* PdPtAuZn [P4/mmm], 2/2 superlattice: HSE volume per atom 15.4 A^3/atom
* Ga2TeS [P63mc]: optPBE-vdW calculated band gap 0.73 eV
* Ta$_{3}$FeNi [Cmme], 2/2 superlattice: PET-OMat-S (machine-learned potential) ΔE$_{f}$ -0.08 eV per atom
* PtRhIn$_{4}$ [P4/mmm], 1/1 superlattice: GGA-PBEsol density of states within about 0.4 eV of the Fermi energy 0.449 states/eV per atom
* LaFI$_{2}$, 2D form: HSE12 calculated band gap 4.15 eV
* TiCo2Al2 [R3m]: GGA-PBEsol a 2.740 angstrom, length of lattice vector c 29.98 angstrom, mass density 5.613 g/cm³, average nearest-neighbour interatomic distance 2.465 angstrom, average distance from Co to its 12 nearest neighbors 2.606 angstrom
* VCrW$_{6}$ [Pmmm], 1/1 superlattice: PBEsol+DMFT maximum long-time d-shell magnetic moment in the paramagnetic phase 0.120 μB, largest instantaneous d-shell magnetic moment 1.880 μB, quasiparticle mass enhancement 1.088
* MnRhCoAl [F-43m]: LDA magnetic moment 1.00 μ_B/atom
* Mg2YSi2 [I4/mmm]: r²SCAN volume per atom 20.1 A^3/atom
* YLuAg$_{2}$Te$_{4}$ [P$\bar{3}$m1], 2/2 superlattice: HSE ΔE$_{f}$ -1.08 eV per atom
* Er$_{2}$SbSe [R$\bar{3}$m]: GGA-PBEsol a 4.208 angstrom, length of lattice vector c 20.72 angstrom, mass density 8.392 g/cm³, average nearest-neighbour interatomic distance 2.959 angstrom, average distance from Sb to its 6 nearest neighbors 3.025 angstrom
* Co2Ni2In2BiSb [Pm], 2 + 2 superlattice: r²SCAN ΔE$_{f}$ 0.06 eV per atom
* TaOF$_{2}$ [P4/mmm]: r²SCAN ΔE$_{f}$ -2.97 eV per atom
* LaCl$_{2}$I [P2$_{1}$/m]: GGA-PBEsol Debye temperature Θ$_{D}$ from the average sound velocity 203.0 K
* V$_{2}$Ru$_{3}$Ir$_{3}$ [R$\bar{3}$m], 2/2 superlattice: SOGGA density of states within about 0.4 eV of the Fermi energy 0.793 states/eV per atom
* CoNiGa$_{2}$ [P4/mmm], 2/2 superlattice: GGA-PBEsol mass density 9.153 g/cm³, average nearest-neighbour interatomic distance 2.470 angstrom, a 2.822 angstrom, length of lattice vector c 11.71 angstrom, average distance from Co to its 8 nearest neighbors 2.463 angstrom, average distance from Ni to its 8 nearest neighbors 2.487 angstrom